{"compound": "Al(CH3)2 adsorbate on the CoAl(110) slab with mixed Al–Co termination and a pre-existing adlayer of 6.6 CO units per nm²", "system": "A = 0.91 nm²", "method": "rev-vdW-DF2", "length of the longest Al-C bond within the adsorbed species [Å]": 1.95, "length of the C–H bond in the adsorbed state [Å]": 1.10}